DFT results

crystal, symmetry, theory, lowest optical phonon at the zone centre (negative if imaginary) [cm⁻¹]
tetragonal RuCo2MnNi4, "P-4m2, no. 115", PET-OMat-S (machine-learned potential), 139.3
hexagonal Na3Bi, "P63/mmc, no. 194", MACE-MPA-0 (machine-learned potential), 33.70